Computed values

rev-vdW-DF2//r2SCAN+rVV10 predicts that hydroxylated anatase TiO2(001) (4.7 terminal OH per nm²) with adsorbed MoO2Cl2 (coverage 0.78 per nm², intact) (remark: not checked against measurements; distant slab atoms move, so it may depend on the cell's size; the real surface's reconstruction is left out) has an adsorption energy (negative if bound) of -0.88 eV.